MnAuAl4 (No. 97), +1.5% axial strain in the [001] direction; GGA-PBE (remark: doubtful); strain energy Es 1.235 meV atom⁻¹